When an O atom (bonded to 3 In and 1 Zn; 3.13 Å from the defect) at an O vacancy with one H 2.7 Å away (charge -1; as H on metal; the missing O was bonded to 2 In and 1 Ga; the metals nearest to the vacant site are In at 1.5 Å, Ga at 1.7 Å, In at 2.9 Å, Zn at 3.2 Å and In at 3.3 Å) in In-Ga-Zn oxide (amorphous, 3:1:1 metal atomic ratio) is calculated with LAK on r2SCAN geometries (remark: such values missed their lab check; a learned potential made the glass; metals trap two of the electrons, and in HSE06 such forms are almost never as stable as charge +1; includes a lasting rearrangement of the glass), the NQCC C_Q for ¹⁷O is 2.19 MHz.
When the reaction CO2* → CO* + O* on Si-terminated tetragonal WSi2(112) precovered with 12.9 O per nm² (1.24 nm² cell) is calculated with harmonic transition-state theory on optB88-vdW//rev-vdW-DF2 (remark: the same calculation in rev-vdW-DF2 missed its lab check on clean surfaces' barriers; the surface itself rearranges; the layer rearranges into a higher form than its reference, and a lower one may exist; may include a further rebuilding of the surface), the lg(k_fwd/s⁻¹) at 200 °C is 0.8, the lg(k_fwd/s⁻¹) at 300 °C is 3.1, the lg(k_fwd/s⁻¹) at 400 °C is 4.7, the base-10 logarithm of the per-site reverse rate constant in s⁻¹ at 300 °C and unit coverages is -3.0 and the log10 of the probability of reaction per impinging gas molecule at 300 °C, provided the layer does not block it is -6.4.